## Hf2TiS5Se, antimony on the hafnium site (Sb_Hf) (next to 6 S) in a sheet, Sb doping level: 25%
HSE06 results
computed ε(lowest unoccupied) − ε(highest occupied): 0.000 eV

## Hf4AuZnC2 [P-6m2]
PET-OMAD-S (machine-learned potential) results
B_0: 139 GPa

## CdSn2I6 [C2/m], sheet, 2 layers
LDA results
EA: 4.23 eV

## NdO2 [C2/m]
r2SCAN results
net magnetization: 1.00 μ_B/atom

## antifluorite Mg2Ge, (110) slab, 11.2 Å thick
LDA results
remark: doubtful: the gap is so narrow that the bands may be crossed or inverted
computed band gap: 0.10 eV
expt.: bulk Mg2Ge (Fm-3m): band gap = 0.55 eV (polycrystal, thermal gap, extrapolated to 0 K)

## Pd4AuCu3 [P4/mmm], zinc on the copper site (Zn_Cu) (site 2 of 3), substituted fraction x = 1/12
PBEsol results
D(E) averaged from about 0.4 eV below to about 0.4 eV above E_F: 0.817 states/eV per atom

## TiRuFeAl [F-43m], (110) surface, 4.2 Å film
r2SCAN results
remark: doubtful
surface formation energy: 2.19 J/m²

## CsScUSe5 [Cmcm]
PBEsol results
D(E) averaged from about 0.4 eV below to about 0.4 eV above E_F: 0.779 states/eV per atom
spin polarization around the Fermi energy: 94.83 %
maximum local spin moment: 1.843 Bohr magnetons

## InGa3Al2P6 [C2]
PBEsol results
lowest Γ-point phonon frequency excluding acoustic modes (imaginary reported as negative): 81.19 cm⁻¹

## Ti3NbGe8 [C222], V substituting for Nb, 1 in 4
BEEF-vdW results
remark: doubtful: it includes the strain energy of another functional's geometry
substitutional energy: 0.60 eV

## tetragonal PdO [P42/mmc], nitrogen on the oxygen site (N_O), substituted fraction x = 1/16
HSE06 results
substitutional energy: 2.69 eV

## PtNb2Se6 [C2/m]
r²SCAN+D3(BJ) results
ΔE_f: -0.81 eV/atom

## Lu2GeTe [I-42d]
MACE-MPA-0 (machine-learned potential) results
ΔE_f: -0.56 eV/atom

## Hf3Zr2S8Te2 [Cm], sheet, 2 layers
r²SCAN+D3(BJ) results
EA: 5.08 eV

## Rh2CoRu5Ni4 [Cm]
PBEsol results
remark: doubtful: it relaxed to a cell whose proportions differ from the given one's by over 8%
ΔE_f: 0.12 eV/atom

## Ca2MgPAs [Cmc21]
r2SCAN results
average volume per atom: 24.6 A^3/atom

## Cd3S2Te [Imm2], (010) slab, 12.8 Å thick
PBEsol results
EA: 4.38 eV

## LiMgCl2Br [P21/m]
PBEsol results
B_0: 20 GPa

## MgScGa [P63/mmc], (10-10) slab, 16.4 Å thick
PBEsol results
surface formation energy: 1.70 J/m²

## CuAl2-type Ta2Ni, lithium on the nickel site (Li_Ni), Li doping level: 12.5%
r2SCAN results
D(E) averaged from about 0.4 eV below to about 0.4 eV above E_F: 0.886 states/eV per atom

## HfTi2O [Cmmm], (100) surface, 11.4 Å film
r²SCAN+D3(BJ) results
E_vac − E_F: 4.01 eV

## Ca4BiSb3O14 [C2/m]
r2SCAN results
electron band mass: 0.37 mₑ

## Ta3Nb3W4Mo4 [Cmmm]
r2SCAN results
average volume per atom: 16.6 A^3/atom

## Sr8TeSe3H8 [C2/m]
PET-OMat-S (machine-learned potential) results
B_0: 39 GPa

## ordered SnSe0.25Te0.75 [P2/c], neutral tellurium monovacancy (V_Te) (site 3 of 3), 32 atoms per supercell, pure elements as reference
LAK results
remark: doubtful: it includes the strain energy of another functional's geometry
defect formation energy: 0.47 eV

## TiNi2Cu [P4/mmm], neutral antisite titanium on the nickel sublattice (Ti_Ni), 32 atoms per supercell, pure elements as reference
PBEsol results
defect formation energy: 1.38 eV

## LaRuIrGa2 [I-4m2], (100) slab, 4.4 Å thick
MACE-MPA-0 (machine-learned potential) results
surface formation energy: 1.31 J/m²

## InAlB4N6 [P3m1], germanium on the boron site (Ge_B) (site 1 of 4), Ge doping level: 8.33%
r2SCAN results
lattice constant a: 2.818 Å
unit-cell edge length c: 14.51 Å
avg. dopant–NN distance: 1.760 Å
relative change in mean atomic volume: 3.296 %

## TiVSn2Se8 [P1], I substituting for Se (site 6 of 8), 1 in 16
r²SCAN+D3(BJ) results
D(E) averaged from about 0.4 eV below to about 0.4 eV above E_F: 0.301 states/eV per atom
spin polarization around the Fermi energy: 34.32 %
net spin magnetisation per cell: 2.785 Bohr magnetons
maximum local spin moment: 1.559 Bohr magnetons

## tetragonal SrSi2, barium on the strontium site (Ba_Sr), substituted fraction x = 1/10
HSE06 results
D(E) averaged from about 0.4 eV below to about 0.4 eV above E_F: 0.252 states/eV per atom

## ZnCu3Sn3SiP8 [C2]
WC results
remark: doubtful: it includes the strain energy of another functional's geometry
ΔE_f: -0.03 eV/atom

## Au2SnBi [Pmmn], (100) surface, 11.0 Å film
vdW-DF3-opt1 results
remark: doubtful: it includes the strain energy of another functional's geometry
surface formation energy: 0.76 J/m²